DFT results

When the point defect Pd(Ca) in brownmillerite Ca2Al2O5 (doped with 6.25% palladium) is calculated with HSE, the calculated widest gap near the Fermi level is 2.761 eV, the calculated gap between filled and empty levels is 2.761 eV, the net spin moment of the cell is 2 μB and the largest spin moment on one atom is 1.369 μB.